Crystal  Symmetry  System  Theory  Result
Nb2Se3  #11  -  r2SCAN  mean distance from Se to its 3 nearest neighbours 2.618 Å
Ta2Te2Se3S3  #6  (1+1) SL  PBEsol  mean distance from Se to its 3 nearest neighbours 2.648 Å; mean distance from S to its 3 nearest neighbours 2.585 Å
Re2S2TeSe  #44  (1+1) SL  r2SCAN  mean distance from Se to its 3 nearest neighbours 2.666 Å
Nb4Se3S3  Pm  1 + 1 superlattice  r2SCAN  mean distance from Se to its 3 nearest neighbours 2.603 Å
ZrSnS2TeSe  Pm  2 + 2 superlattice  r2SCAN+D3(BJ)  mean distance from Se to its 3 nearest neighbours 2.716 Å; mean distance from Te to its 3 nearest neighbours 2.931 Å
AuInGeSe2S2  C2  1 + 1 superlattice  PBEsol  mean distance from Se to its 3 nearest neighbours 2.534 Å; mean distance from S to its 3 nearest neighbours 2.405 Å
TiSnSe2S2  Cm  1 + 1 superlattice  r2SCAN+D3(BJ)  mean distance from Se to its 3 nearest neighbours 2.638 Å; mean distance from S to its 3 nearest neighbours 2.510 Å
ZrTiSe4  #10  -  r2SCAN+D3(BJ)  mean distance from Se to its 3 nearest neighbours 2.622 Å
GaBiSe  C2/m  -  HSE06+D3  mean distance from Se to its 3 nearest neighbours 2.515 Å